ZnMe2 adsorbed on Ru(0001), with a quarter layer of O in hcp hollows (2×2), coverage 0.99 per nm², reacted: split into ZnCH3 (on Ru) and CH3 (on Ru), 1 Zn-C bond opened | r2SCAN+rVV10 (remark: not checked against measurements; other products may be lower) | reactive adsorption energy from the gas (negative if exothermic): -1.84 eV
AlMe3 adsorbed on dried amorphous SiO2, with strained, exposed Si and 1.4 free OH per nm², coverage 0.69 per nm², reacted: split into AlC2H6 (on O) and CH3 (on Si), 1 Al-C bond opened | rev-vdW-DF2//r2SCAN+rVV10 (remark: the same calculation in r2SCAN+rVV10 missed its lab check; one small patch, and a learned potential made the glass; counts from the monomer, though the vapour can be largely dimers; the surface is metastable, as it has a lower form; other products may be lower) | reactive adsorption energy from the gas (negative if exothermic): -3.41 eV
HF adsorbed on the clean Ta(110) surface, coverage 0.81 per nm², reacted: split into F (on Ta) and H (on Ta), 1 F-H bond opened | RPBE (remark: the same calculation in r2SCAN+rVV10 missed its lab check; other products may be lower) | reactive adsorption energy from the gas (negative if exothermic): -2.47 eV
CF2* on rutile TiO2(110) fluorinated with 5.2 on-top and 5.2 bridging F per nm², coverage 0.87 per nm², reacted: CF4 (with F2 from the surface, unbound) | HSE06-D3//r2SCAN+rVV10 (remark: not checked against measurements; electrons probably enter the slab's conduction band, so it's sensitive to the cell and method; depends on the slab's thickness; the surface is metastable, as it has a lower form; other products may be lower) | reactive adsorption energy from the gas (negative if exothermic): -1.17 eV
HF on clean α-Al2O3(1-102), coverage 0.82 per nm², reacted: split into F (on Al) and H (on O), 1 F-H bond opened | RPBE-D3//r2SCAN+rVV10 (remark: not checked against measurements) | reactive adsorption energy from the gas (negative if exothermic): -2.01 eV
NH2 adsorbed on Si(111), with one CH3 on each top Si atom, coverage 0.87 per nm², reacted: its N on 2 Si, inserted into a surface bond, and in the surface 1 Si-Si bond opened | r2SCAN+rVV10 (remark: not checked against measurements; electrons probably enter the slab's conduction band, so it's sensitive to the cell and method; other products may be lower) | reactive adsorption energy from the gas (negative if exothermic): -0.70 eV
SiH2I2 adsorbed on the clean Mo(110) surface, coverage 0.89 per nm², reacted: split into Si (on Mo), 2 × H (on Mo) and 2 × I (on Mo), 2 Si-H and 2 I-Si bonds opened | rev-vdW-DF2 (remark: the same calculation in r2SCAN+rVV10 missed its lab check) | reactive adsorption energy from the gas (negative if exothermic): -6.68 eV
N2O adsorbed on clean cubic TaN(100) (distorted), coverage 0.65 per nm², reacted: split into N2 (on Ta) and O (on Ta), 1 N-O bond opened | rev-vdW-DF2 (remark: the same calculation in r2SCAN+rVV10 missed its lab check; the thin slab distorts; the surface is metastable, as it has a lower form; other products may be lower) | reactive adsorption energy from the gas (negative if exothermic): -5.14 eV
In(C5H7O2)3 at the bare Cu(111) surface, coverage 0.67 per nm², reacted: split into InC10H14O4 (on Cu) and C5H7O2 (on Cu), 2 In-O bonds opened | vdW-DF2 (remark: the same calculation in r2SCAN+rVV10 missed its lab check; other products may be lower) | reactive adsorption energy from the gas (negative if exothermic): -1.24 eV
AlMe2(OiPr) adsorbed on bare RuAl(110), coverage 1.00 per nm², reacted: split into AlC4H10O (on Al and Ru) and CH3 (on Ru), 1 Al-C bond opened | vdW-DF2 (remark: the same calculation in r2SCAN+rVV10 missed its lab check; counts from the monomer, though the vapour can be largely dimers; other products may be lower) | reactive adsorption energy from the gas (negative if exothermic): -1.39 eV
GeH4 adsorbed on the clean W(110) surface, coverage 0.88 per nm², reacted: split into GeH (on W) and 3 × H (on W), 3 Ge-H bonds opened | vdW-DF2 (remark: the same calculation in r2SCAN+rVV10 missed its lab check) | reactive adsorption energy from the gas (negative if exothermic): -3.14 eV
CF2/Ge(100)-(2×1) with OH and H on opposite ends of each dimer and every OH on the same side of the row, coverage 0.78 per nm², reacted: CHOF2 (with OH from the surface, on Ge) | ωB97M-V//r2SCAN+rVV10 (remark: not checked against measurements; other products may be lower) | reactive adsorption energy from the gas (negative if exothermic): -2.44 eV
F2 adsorbed on the clean InP(110) surface, coverage 0.68 per nm², reacted: split into F (on P) and F (on In), 1 F-F bond opened | ωB97M-V//r2SCAN+rVV10 (remark: the same calculation in r2SCAN+rVV10 missed its lab check) | reactive adsorption energy from the gas (negative if exothermic): -6.27 eV
AlHMe2 adsorbed on bare Rh(111), coverage 1.01 per nm², reacted: split into AlC2H6 (on Rh) and H (on Rh), 1 Al-H bond opened | rev-vdW-DF2 (remark: the same calculation in r2SCAN+rVV10 missed its lab check; counts from the monomer, though the vapour can be largely dimers; other products may be lower) | reactive adsorption energy from the gas (negative if exothermic): -3.12 eV
ZrCp(NMe2)3 adsorbed on amorphous InGaZnO4 with 6.9 OH per nm², coverage 0.86 per nm², reacted: ZrC11H24N3 (with H from the surface, on Ga and O) | RPBE-D3//r2SCAN+rVV10 (remark: not checked against measurements; one small patch, and a learned potential made the glass; the surface is metastable, as it has a lower form; other products may be lower) | reactive adsorption energy from the gas (negative if exothermic): -2.25 eV
SiHMe3 adsorbed on bare Ti(0001), coverage 0.84 per nm², reacted: split into SiC3H9 (on Ti) and H (on Ti), 1 Si-H bond opened | r2SCAN+rVV10 (remark: this method missed its lab check; the slab's magnetism is unchecked; the slab's magnetism is probably much exaggerated; other products may be lower) | reactive adsorption energy from the gas (negative if exothermic): -2.29 eV
XeF2 adsorbed on hydroxylated bixbyite Y2O3(111), with 3.1 bridging OH per nm², coverage 0.52 per nm², reacted: split into Xe (on Y) and 2 × F (on Y), 2 Xe-F bonds opened | rev-vdW-DF2//r2SCAN+rVV10 (remark: not checked against measurements; other products may be lower) | reactive adsorption energy from the gas (negative if exothermic): -3.36 eV
SO2 on bare C54-phase TiSi2(001), coverage 0.64 per nm², reacted: split into 2 × O (on Si and Ti) and S (on Si and Ti), 2 S-O bonds opened | r2SCAN+rVV10 (remark: not checked against measurements; the thin slab distorts; the surface is metastable, as it has a lower form; other products may be lower) | reactive adsorption energy from the gas (negative if exothermic): -7.01 eV
MoO2Cl2 adsorbed on the clean m-HfO2(001) surface, coverage 0.95 per nm², reacted: split into MoO2Cl (on Hf and O) and Cl (on Hf), 1 Mo-Cl bond opened | r2SCAN+rVV10 (remark: not checked against measurements; the surface is metastable, as it has a lower form; other products may be lower) | reactive adsorption energy from the gas (negative if exothermic): -4.39 eV
SiH4 adsorbed on bare monoclinic ZrO2(-111), coverage 0.75 per nm², reacted: split into SiH3 (on O) and H (on Zr), 1 Si-H bond opened | HSE06-D3//r2SCAN+rVV10 (remark: not checked against measurements; other products may be lower) | reactive adsorption energy from the gas (negative if exothermic): -1.00 eV
adsorbed C2H4 on the Si0.5Ge0.5(100)-2×1 surface with singly Cl-terminated dimers (one Cl per dimer atom), coverage 0.82 per nm², reacted: 1 of its C on 1 Ge, 1 of its C on 1 Si, inserted into a surface bond, and in the surface 1 Ge-Si bond opened | ωB97M-V//r2SCAN+rVV10 (remark: not checked against measurements; one random arrangement of the alloy; other products may be lower) | reactive adsorption energy from the gas (negative if exothermic): -0.88 eV
HCl on fluorinated cubic bixbyite In2O3(111) with F_br at 3.4 nm⁻², coverage 0.56 per nm², reacted: split into Cl (on In) and H (on O), 1 Cl-H bond opened | RPBE-D3//r2SCAN+rVV10 (remark: not checked against measurements; other products may be lower) | reactive adsorption energy from the gas (negative if exothermic): -1.36 eV
acetylacetone (enol) adsorbed on bare wurtzite ZnO(10-10), coverage 0.75 per nm², reacted: split into C5H7O2 (on Zn) and H (on O), 1 O-H bond opened | HSE06-D3//r2SCAN+rVV10 (remark: other products may be lower) | reactive adsorption energy from the gas (negative if exothermic): -2.33 eV
ZnEt2 adsorbed on bare β-Ga2O3(010), coverage 0.73 per nm², reacted: split into ZnC2H5 (on Ga and O) and C2H5 (on Ga), 1 Zn-C bond opened | RPBE-D3//r2SCAN+rVV10 (remark: not checked against measurements; the surface is metastable, as it has a lower form; other products may be lower) | reactive adsorption energy from the gas (negative if exothermic): -2.53 eV
SiHCl3 adsorbed on the clean Ni(111) surface, coverage 1.20 per nm², reacted: split into SiCl2 (on Ni), H (on Ni) and Cl (on Ni), 1 Si-H and 1 Si-Cl bonds opened | r2SCAN+rVV10 (remark: this method missed its lab check; other products may be lower) | reactive adsorption energy from the gas (negative if exothermic): -2.86 eV
atomic O on beta-Si3N4(0001) with 6.0 NH2/nm² and 6.0 NH/nm², coverage 0.67 per nm², reacted: NOH2 (with NH2 from the surface, on Si) | HSE06-D3//r2SCAN+rVV10 (remark: not checked against measurements; other products may be lower) | reactive adsorption energy from the gas (negative if exothermic): -3.01 eV
AlMe2(OiPr) adsorbed on TiN(111), with a full layer of O in the places of the next N, and H on one O in three, coverage 1.08 per nm², reacted: AlC5H14O (with H from the surface, on O) | vdW-DF2 (remark: not checked against measurements; an idealized termination; counts from the monomer, though the vapour can be largely dimers; other products may be lower) | reactive adsorption energy from the gas (negative if exothermic): -2.05 eV
HCl adsorbed on the clean GaAs(110) surface, coverage 0.74 per nm², reacted: split into Cl (on Ga) and H (on As), 1 Cl-H bond opened | HSE06-D3//r2SCAN+rVV10 (remark: the same calculation in r2SCAN+rVV10 missed its lab check; other products may be lower) | reactive adsorption energy from the gas (negative if exothermic): -1.11 eV